At the DFT-LDA level, Ti3Ir2Pt [P4/mmm] shows an E_form of -0.9 eV atom⁻¹.
At the r2SCAN+rVV10 level, MoOBr2I2 [C2/m] shows a theoretical density of 5.238 g/cc, a mean NN distance of 2.354 Å, an a-axis length of 13.15 Å, a lattice constant b of 3.747 Å, a length of lattice vector c of 9.144 Å and a lattice angle β of the conventional cell of 132.3 deg.
According to r2SCAN meta-GGA, CaZrP2O8 [C2/m] has a conduction-band effective mass of 1.68 m0.
According to GGA-PBEsol, Zn4Te3Se [Amm2] (remark: doubtful) has an average ε_∞ of 8.132 and a directionally averaged long-wavelength refractive index of 2.852.
At the PET-OMat-S (machine-learned potential) level, AlNb2GaSb2 [P-4m2] (remark: without LO-TO splitting) shows a highest phonon wavenumber at q = 0 (without LO–TO splitting) of 284 cm-1.
According to r2SCAN meta-GGA, Zr2NiSi2 [Immm] has a volume per atom of 16 Å³/atom.
At the HSE06 hybrid DFT level, ZnSc2Hf [P4/mmm] shows an E_form of -0.2 eV atom⁻¹.
At the rVV10 level, CSbO3 [R-3m] (in the unit cell of CBiO3) shows a computed band gap E_g of 1.5 eV.
According to r2SCAN meta-GGA, RbIrSe2 [P-3m1] has a directionally averaged hole effective mass (harmonic mean) of 0.924 m0.
At the WC level, LaInF6 [Fm-3m] shows a volume per atom of 21 Å³/atom.
According to vdW-DF2, MgBi2F12 [P-1] has a computed band gap E_g of 1.7 eV.
At the BEEF-vdW level, CuHfAs2 [R-3m] shows a volume per atom of 19 Å³/atom.
According to GGA-PBEsol, NaTe [P6_3/mmc] (remark: without LO-TO splitting) has a highest phonon wavenumber at q = 0 (without LO–TO splitting) of 167 cm-1.
At the HSE06 hybrid DFT level, InGa3AsSb3 [R3m] ((0001) biaxial strain, ε = -3%) shows a computed band gap E_g of 0.0 eV.
According to r2SCAN meta-GGA, SrCaSn2S4 [P2/m] has a computed band gap E_g of 1.5 eV.
According to CAM-B3LYP, wurtsalt ZnZrN2 has a computed min. direct gap of 6.988 eV.